[HSE06] CoIn2, (101) surface slab, about 8 Å thick, with Ir for the outermost Co: spin polarisation near the Fermi level = 16.54 %, largest on-site spin moment = 1.869 μ_B
[r²SCAN+SOC] hexagonal Ti4AuN3 (No. 194), B substituting for N (site 2 of 2), 16.7% B: density of states within about 0.4 eV of the Fermi energy = 0.475 states/eV per atom